Calculated properties

Calculations on Sc_{Zr}–V_{O} in monoclinic zirconium(IV) oxide (charge +2, spin 1/2, on the O site with 3 Zr at a mean 2.09 Å, about C1 symmetry, nucleus: Zr with 7 O at 2.03 to 2.27 Å, 2.22 Å from the atom with the most spin) with DD-PBE0 on HSE06 geometries (remark: the isotropic part is numerically unsure by about 3 MHz; the isotropic part lacks core polarization) yield an isotropic component of the ⁹¹Zr hyperfine tensor of 5.80 MHz.
With PBEsol on HSE06 geometries, we obtain for W on Hf's site in HfZrO4 (space group Pc) (polar orthorhombic phase, Hf and Zr in alternate (001) planes, charge +1, spin 1/2, about C1 symmetry, nucleus: Zr with 7 O at 2.03 to 2.28 Å, 3.49 Å from the atom with the most spin) (remark: hardly checked against measurements for such a metal; the isotropic part is numerically unsure by about 3 MHz; the isotropic part lacks core polarization) an isotropic component of the ⁹¹Zr hyperfine tensor of -9.80 MHz.
With r²SCAN on HSE06 geometries, we obtain for F_{O}–N_{O} in zirconium(IV) silicate (space group I41/amd, #141) (charge -1, spin 1/2, about Cs symmetry, nucleus: Zr with 7 O at 2.15 to 2.32 Å and 1 F at 2.26 Å, with the most spin) (remark: hardly checked against measurements for such a metal; this charge is never the stable one; much of the isotropic part may be the PAW potential's error; the isotropic part is numerically unsure by about 3 MHz; the orbital term is left out, and may be large; the isotropic part lacks core polarization; in a test radical the isotropic part was over 25% off the all-electron value) an isotropic component of the ⁹¹Zr hyperfine tensor of 175 MHz.